Ni2Si thermal ALD (Ni(CH2CHCH2)2 → Si2Cl6 → H2) on Ni-terminated delta-Ni2Si(100) (b < a < c) (doses: 10 Pa for 2 s then 100 Pa for 10 s then 100 Pa for 10 s, with 5 s purges) was studied in a mean-field microkinetic model on optB88-vdW//rev-vdW-DF2 (worse than guessing on published processes) (remark: this model missed its lab check; growth from the precursor alone may be false; the precursor already loosens a ligand as it lands; the model has no sink for the precursor's carbon, so any that stays limits growth; self-limited growth; growth that counts as self-limited may still rise with the dose), where its net number of Ni atoms deposited per unit area per cycle at 200 °C equals 4.6 atoms/nm² and its net number of Si atoms deposited per unit area per cycle at 200 °C equals 2.0 atoms/nm².

thermal ALD of NiSi on Ni/Si-terminated NiSi(111) using Ni(PF3)4 and then SiH3Cl (doses: 10 Pa for 2 s then 100 Pa for 10 s, with 5 s purges) was studied in a mean-field microkinetic model on rev-vdW-DF2 (worse than guessing on published processes) (remark: this model missed its lab check; no growth of NiSi; that may be false, as this functional puts deposition too far uphill; not yet steady), where its net number of Ni atoms deposited per unit area per cycle at 100 °C equals 0.00 atoms/nm², its net number of Si atoms deposited per unit area per cycle at 100 °C equals 0.016 atoms/nm², its net number of Ni atoms deposited per unit area per cycle at 200 °C equals 0.00 atoms/nm² and its net number of Si atoms deposited per unit area per cycle at 200 °C equals 0.00 atoms/nm².

thermal ALD of NiSi2 on Si-terminated NiSi2(111) from NiCp(NO), then Si2Cl6, then H2 (doses: 10 Pa for 2 s then 100 Pa for 10 s then 100 Pa for 10 s, with 5 s purges) was studied in a mean-field microkinetic model on r2SCAN+rVV10//rev-vdW-DF2 (worse than guessing on published processes) (remark: this model missed its lab check; growth from the precursor alone may be false; the model has no sink for the precursor's carbon, so any that stays limits growth; some by-products' volatility is assumed; saturation is unsure, as dense layers rebuild the surface; no growth of NiSi2, with solid Si3N4 favoured; that may be false, as this functional puts deposition too far uphill), where its net number of Ni atoms deposited per unit area per cycle at 100 °C equals 0.00 atoms/nm² and its net number of Si atoms deposited per unit area per cycle at 100 °C equals 0.00 atoms/nm².